Calculated properties

Crystal, Space group, Functional, Remark, Conduction-band effective mass [m0]
LuNaO6Sb2, "R3, No. 146", WC, doubtful: it relaxed to a cell whose proportions differ from the given one's by over 8%, 0.48
Au3HfNaTe4, "P-43m, No. 215", r²SCAN, -, 0.14
BrNaO6Ra2, "Fm-3m, No. 225", TM, -, 0.41
K2PbSeTe, "P21/m, No. 11", rev-vdW-DF2, -, 0.36
BiSbSr2Zn, "Cmc21, No. 36", optB88-vdW, doubtful: the gap is so narrow that the bands may be inverted, 0.06
Li2TaBiO6, R3, r²SCAN, -, 0.69
Zn4SSeTe2, R3m, AM05, -, 0.10
AsGeNa, "R3m, No. 160", GGA-PBEsol, doubtful: the gap is so narrow that the bands may be inverted, 0.24
BeHgMgS3, "Imm2, No. 44", PBEsol+D3, -, 0.19
ordered Ca2Ta0.5Nb0.5N3, "C2, No. 5", r²SCAN, -, 0.53
In2S4Te, "I4/m, No. 87", GGA-PBEsol, -, 0.28
Bi2S4Sr, "R-3m, No. 166", GAM, -, 0.34
Ag2Cs2HfS4, "C222, No. 21", r²SCAN, -, 0.38
Ba3Ga3Ge2O14Sb, "P321, No. 150", r²SCAN, -, 0.39
Cl4HgTi2, "C2/m, No. 12", r2SCAN+D3(BJ), doubtful, 1.51
ordered Cd0.5Hg0.25Zn0.25Te, "Amm2, No. 38", GGA-PBEsol, doubtful: the gap is so narrow that the bands may be inverted, 0.03